1. TaO2I (Cmcm, No. 63), atomically thin sheet, 1-layer: LDA electron affinity 5.14 eV
2. Pb3Sn2S3Se2 (I4mm, No. 107), (110)-oriented surface, thickness t = 11.8 Å: r²SCAN electron affinity 3.06 eV
3. Tl2SeI4 (I4/mmm, No. 139), (101)-oriented surface, thickness t = 17.6 Å: HISS electron affinity 3.64 eV
4. CaBe2P2 (P-3m1, No. 164), (10-11)-oriented surface, thickness t = 8.7 Å: WC electron affinity 2.85 eV